First-principles data

compound; case; theory; force pulling the fragment of 1 Ru and 1 Cl back (at 14.89 fs) [eV/Å]; force pulling the fragment of 1 Ru and 1 Cl back (at 29.95 fs) [eV/Å]; force pulling the fragment of 1 Ru and 1 Cl back (at 46.34 fs) [eV/Å]; force pulling the fragment of 1 Ru and 1 Cl back (at 64.26 fs) [eV/Å]; force pulling the fragment of 1 Ru and 1 Cl back (at 82.29 fs) [eV/Å]; force pulling the fragment of 1 Ru and 1 Cl back (at 105.19 fs) [eV/Å]
(0001)-oriented ruthenium with 7.9 × 10¹⁴ chlorine atoms/cm² added to its bare surface; recoil ejection of RuCl from the surface, kick along the outward normal to the group fragment of 1 Ru and 1 Cl as a whole with ligands that it shared with its neighbours, which has 9 Ru-Ru, 2 Ru-Cl and 2 Cl-Ru bonds to the surface and whose Ru lies 2.09 Å below the highest atom, 0.76 nm² cell at 0 K, one trajectory after a recoil of 10.08 eV; r2SCAN molecular dynamics; 2.42; 3.66; 2.61; 1.47; 1.38; 1.34